DFT results

orthorhombic AuIn4 (Ccce)
functional: PET-OMat-S (machine-learned potential)
bulk modulus B: 43 GPa